DFT results

Within r²SCAN, the recoil ejection of H from the surface of H/Si(111) (initially one H atop each surface Si) with 5.2 × 10¹⁴ cm⁻² of added HCl (H knocked outward at 0° to the surface normal, starting 2.27 Å below the highest atom, 1 H-Si bond to the substrate, 1.15 nm² supercell at 0 K) (remark: Bader's method divides the host's own bonds unreliably) is found to have an average QTAIM charge of the Si atoms directly bonded to it before the impulse of 1.49 e.
Within GGA-PBEsol, Ag diffusion along the Cu(111)/Al-terminated α-Al2O3(0001) coincidence interface (13:4 surface unit cells, twist angle 13.9°, in-plane strain in Al2O3 of -4.2% and -4.2%) (remark: the same calculation in r2SCAN missed its lab check; an idealized interface; metastable, as the host can rebuild around the defect; the cell's two interfaces act on each other across the thin layer) is found to have a ΔE_int for Ag (interstitial or interstitialcy, relative to the most stable Ag state there) of 0.80 eV.
Within HSE06, the complex formed by a substitutional Zn impurity at the Al site and an Al vacancy in w-AlN (charge 0, spin 1, about Cs symmetry, nucleus: Al with 4 N at 1.87 to 1.88 Å, 5.11 Å from the atom with the most spin, mean of 2 alike) (remark: the ground state is unsure; may be spin-contaminated) is found to have a ²⁷Al CQ of 3.03 MHz, a ηQ of 0.76, a N↑ − N↓ in the atom's Voronoi cell of 0.001 electrons, a net s-electron spin within the atom's projector augmented-wave sphere of -0.003 electrons, a PAW-sphere p spin population of the atom of -0.005 electrons and a d-projected spin magnetization within the atom's PAW sphere of 0.005 electrons.
Within optB88-vdW//rev-vdW-DF2, the reaction 3 Ni(s) + Al(CH3)3(g) → Ni3Al(s) + 3/4 C(s) + 9/4 CH4(g) (remark: this method missed its lab check, putting depositions too far uphill) is found to have an E_elec(products) − E_elec(reactants) of -2.85 eV, a Gibbs reaction energy at 200 °C, all gases at 1 bar each of -3.18 eV, a Gibbs reaction energy at 300 °C, all gases at 1 bar each of -3.26 eV and a Gibbs reaction energy at 400 °C, all gases at 1 bar each of -3.32 eV.
Within r²SCAN, the complex formed by a substitutional Be impurity at the Ga site and a substitutional Te impurity at the As site in CuAu-I ordered In0.5Ga0.5As [P-4m2, #115] (In and Ga in alternate (001) planes (the real alloy is mostly random), charge 0, Cs symmetry, local vibrational mode: the 3rd highest of 3) is found to have a harmonic vibrational frequency of 359 1/cm and a harmonic wavenumber for a supercell of 64 lattice sites with single-k-point sampling of 359 1/cm.
Within r²SCAN, an H atom (neighbours In at 1.84 Å (which has 4 O), In at 1.94 Å (5 O); nearest O at 2.70 and 2.71 Å; H at 2.29 Å) at an O vacancy holding two H (charge 0; as two H on metals; the missing O was bonded to 2 In and 2 Zn; nearest metals In at 2.1 Å, Zn at 2.3 Å, In at 2.4 Å, Zn at 2.6 Å and Zn at 3.7 Å) in amorphous phase of In-Ga-Zn-O with 5:1:3 cation stoichiometry (remark: such values missed their lab check, which had only other elements; a learned potential made the glass) is found to have a ²H quadrupole coupling constant C_Q of 0.063 MHz and an asymmetry parameter η of the electric field gradient tensor of 0.16.
Within HSE06, the complex formed by a substitutional Be impurity at the Ga site and an As vacancy in zincblende GaAs (charge -1, spin 1/2, about Cs symmetry, nucleus: Ga with 4 As at 2.45 to 2.46 Å, 4.13 Å from the atom with the most spin, mean of 2 alike) (remark: this charge is never the stable one; the isotropic part lacks core polarization) is found to have a ⁶⁹Ga A-tensor eigenvalue of least magnitude of 143 MHz, a gallium-69 hyperfine parameter along the principal axis of second-strongest coupling of 145 MHz and a ⁶⁹Ga principal hyperfine coupling constant (largest in magnitude) of 162 MHz.
O substituted for the threefold N of a dangling bond backed by two Si and one Ga, near the interface of Si3N4 with the polar faces of Al0.25Ga0.75N (1.1 Å deep in a-Si3N4 beyond interface no. 1 (metal-polar Al0.25Ga0.75N(0001))) was studied in r²SCAN (remark: one site in one model; not checked against measurements), where its passivation reaction energy (negative = exothermic) with O2 and N2 molecules as reservoirs, EF at mid-gap of Al0.25Ga0.75N equals -3.78 eV.
The complex formed by a substitutional Ga impurity at the Si site and a C vacancy in 4H-SiC [P63mc, #186] (most favourable atomic arrangement for each defect charge) was studied in HSE06 (remark: not checked against measurements), where its relaxation volume in charge state 0 equals 1.9 Å³, its formation energy sensitivity to equibiaxial tensile strain in the (001) plane for the defect with charge 0, ∂E_form/∂ε equals 60 meV/%, its dE_f/dε for uniaxial stress ∥ [100] (ε > 0 in tension, q = 0, min. over orientations) equals 14 meV/% and its highest slope of formation energy vs. tensile strain among defect orientations, uniaxial stress along [100], charge 0 equals 43 meV/%.
the Σ5 (210)[001] symmetric tilt grain boundary in CsCl-type NiAl (loading along the GB normal at 0 K, no Poisson relaxation, 88-site bicrystal cell, narrowest dimension 5.7 Å, GB separation 14 Å, cutoff 450 eV, strain from clean bicrystal length L0, σ > 0 in tension) was studied in r²SCAN, where its axial stress at an applied strain of 0% equals 0.1 GPa, its axial stress at an applied strain of 3% equals 7.4 GPa, its axial stress at an applied strain of 6% equals 12.3 GPa, its axial stress at an applied strain of 9% equals 16.0 GPa, its axial stress at an applied strain of 12% equals 18.4 GPa and its axial stress at an applied strain of 12.75% equals 18.8 GPa.
C on O's site next to C on O's site in alpha-Al2O3 [R-3c] (charge 0, spin 1, about C1 symmetry, nucleus: Al with 5 O at 1.86 to 2.06 Å, 3.28 Å from the atom with the most spin) was studied in HSE06, where its ²⁷Al CQ equals -5.04 MHz, its ηQ equals 0.68, its N↑ − N↓ in the atom's Voronoi cell equals 0.058 electrons, its net s-electron spin within the atom's projector augmented-wave sphere equals 0.007 electrons, its PAW-sphere p spin population of the atom equals 0.015 electrons and its d-projected spin magnetization within the atom's PAW sphere equals 0.009 electrons.
Within ωB97M-V/SMD//B3LYP-D4, the aqueous Ga(OH)2(H2O)-AsH2 + OH⁻ reaction (Ga–As cleavage, GaAs cluster model) (no further explicit waters, etchant at 1 mol/L, hydrolysis) (remark: this method missed its lab check; the metal has fewer neighbors than in many solids, so may react far more easily than its film; the metal may hold too few waters; with so few waters the barrier may be far off; ωB97M-V's barriers on metals are below measured ones) is found to have a base-10 logarithm of the per-bond Eyring rate in s⁻¹ at 25 °C and an etchant concentration of 1 mol L⁻¹ of -3.9.
interstitial H in a non-crystalline In-Ga-Zn mixed oxide (In:Ga:Zn = 2:1:3 by moles of metal) (realization no. 7 of the 162-atom cell) was studied in HISS + transition-state theory with r2SCAN prefactors (remark: a learned potential made the glass; the activation energy is too high, to judge by measurements), where its log10 D (cm²/s) at 100 °C, q = +1 equals -17.8, its log10 D (cm²/s) at 200 °C, q = +1 equals -14.5, its log10 D (cm²/s) at 300 °C, q = +1 equals -12.2 and its log10 D (cm²/s) at 400 °C, q = +1 equals -10.7.
An O atom (bonded to 3 In; 3.00 Å from the defect) (the lower in coupling of 2 such) at an O vacancy (charge +2; the missing O was bonded to 3 In and 1 Zn; nearest metals Zn at 2.0 Å, In at 2.4 Å, In at 2.5 Å, In at 2.6 Å and In at 3.3 Å) in indium zinc oxide (amorphous, 2 In per 1 Zn) was studied in LAK on r2SCAN geometries (remark: such values missed their lab check; a learned potential made the glass), where its ¹⁷O NMR quadrupolar coupling parameter C_Q equals -3.93 MHz.
Within r2SCAN with a full core hole, an O atom (of a hydroxyl; neighbours Ga at 1.86 Å (which has 4 O), Ga at 1.95 Å (5 O); H at 1.009 Å; 1.01 Å from the defect) at interstitial H (charge +1; as a hydroxyl; nearest metals Ga at 2.4 Å, Ga at 2.4 Å, Ga at 2.6 Å, Ga at 2.7 Å and Ga at 3.4 Å) in amorphous Ga2O3 (1 eV broadening, energy scale calibrated to ZnO's measured peak) (remark: such values missed their lab check; a learned potential made the glass) is found to have an E_onset (O K-edge, σ = 0.25 Mb) of 533.75 eV, a centroid energy of the O K-edge absorption spectrum between 528 and 548 eV of 539.58 eV, an O K-edge XANES peak energy (peak 1 of 2) of 539.1 eV and an O K-edge NEXAFS peak energy (2nd peak out of 2) of 542.1 eV.
P at a vacancy trap site in Co [P63/mmc, #194] (ferromagnetic phase, 12 Co in the first shell of P, counting vacancy creation, P2 gas as the phosphorus source) was studied in RPBE (remark: not checked against measurements), where its energy of solution ΔE_sol (ZPE not included) equals -1.17 eV and its zero-point-corrected energy of solution ΔE_sol equals -1.16 eV.
An Os interstitial defect in NbC [Fm-3m, #225] was studied in RPBE on r2SCAN geometries (remark: not checked against measurements; the ideal crystal is unstable in this method), where its dissolution energy of Os, referenced to bulk Os equals 8.55 eV.
interstitial oxygen near the interface between amorphous Al2O3 and bixbyite In2O3(001) (0.4 Å deep in the a-Al2O3 layer measured from interface 2, with bonds to 2 Al and 1 In when charged +2, and to 4 Al when charged -2) was studied in HSE06 (remark: one site in one model; the defect moves or rebonds away from this site; its depth differs with its charge; this method missed its lab check), where its (0/-2) charge transition level above the a-Al2O3 VBM equals 2.05 eV and its Ec − E(0/-2), amorphous Al2O3 equals 3.39 eV.
Within RPBE//rev-vdW-DF2, decomposition of AlH(CH3)2* to AlH(CH3)* + CH3* on θ-phase CuAl2(001) with Al termination and a dmap precoverage of 2.2/nm² (1.83 nm² cell, dmap: 1-dimethylamino-2-propoxide) (remark: this method puts whole depositions too far uphill; the layer rearranges into a higher form than its reference, and a lower one may exist; the surface itself rearranges) is found to have a reaction energy at infinite separation of the adsorbed species of 0.01 eV.
An O atom (bonded to 3 Ga at 1.86 to 2.10 Å) in amorphous phase of In-Ga-Zn-O with 2:3:1 cation stoichiometry (quenched, defect-free, sample ID 4) was studied in r²SCAN (remark: such values missed their lab check; a learned potential made the glass; the sign means little, as η is near 1), where its ¹⁷O NMR quadrupolar coupling parameter C_Q equals 3.93 MHz and its asymmetry parameter η of the electric field gradient tensor equals 0.92.
the elementary step Ir(CH2CHCH2)3* → Ir(CH2CHCH2)2* + CH2CHCH2* over Ir(211) in the presence of 7.7 preadsorbed CO species per nm² (supercell area of 1.82 nm²) was studied in harmonic transition-state theory on optB88-vdW//rev-vdW-DF2 (remark: the same calculation in rev-vdW-DF2 missed its lab check on clean surfaces' barriers; may be too fast, as any rise to the separated fragments isn't counted), where its lg(k_fwd/s⁻¹) at 200 °C equals 8.1, its lg(k_fwd/s⁻¹) at 300 °C equals 8.9 and its lg(k_fwd/s⁻¹) at 400 °C equals 9.4.
A Ga atom (with a share of the trapped electrons; neighbours O at 1.84, 1.91 and 1.94 Å; nearest metal Ga at 2.40 Å; 3.2 Å from the defect) at interstitial H (charge -1; as a hydroxyl; nearest metals Ga at 2.5 Å, Ga at 2.8 Å, Ga at 2.8 Å, Ga at 2.8 Å and Zn at 3.2 Å) in amorphous Ga-Zn oxide (Ga:Zn = 5:1) was studied in r2SCAN ΔSCF (remark: not checked against measurements; a learned potential made the glass; metals trap two of the electrons; without the cell's charged background, about 0.2 eV higher per unit of positive charge), where its Ga 2p XPS binding energy shift vs. the mean over Ga atoms in the defect-free film equals -0.41 eV.
the •Si≡C3 defect near the SiO2/4H-SiC(11-20) interface (0.8 Å into the 4H-SiC from interface 1, total charge +1, reaction: Si-H + H on an anion → bare Si + H2) was studied in HSE06 (remark: one path at one site in one model; the H2 is bound to the site; this method missed its lab check), where its initial-state total energy relative to the neutral dangling bond plus H2 in the gas phase plus a hole at the 4H-SiC valence-band top equals -2.64 eV, its transition-state total energy relative to the neutral dangling bond plus H2 in the gas phase plus a hole at the 4H-SiC valence-band top equals -1.70 eV and its ΔE_final relative to neutral dangling bond alone, H2 in the gas phase and a hole at the valence band maximum of 4H-SiC equals -1.80 eV.
The complex formed by a substitutional Hf impurity at the Si site and a N vacancy in beta-Si3N4 (charge 0, spin 1/2, on the N site with 3 Si at a mean 1.73 Å, about Cs symmetry, nucleus: N with 3 Si at 1.75 to 1.79 Å and 1 Hf at 2.74 Å, 2.74 Å from the atom with the most spin) was studied in HSE06, where its smallest-magnitude principal value of the ¹⁴N hyperfine tensor equals 30.4 MHz, its nitrogen-14 hyperfine interaction tensor eigenvalue with the middle absolute value equals 30.7 MHz, its principal ¹⁴N hyperfine coupling constant of largest magnitude equals 39.7 MHz and its core-polarization contribution to the ¹⁴N isotropic hyperfine coupling constant equals -2.35 MHz.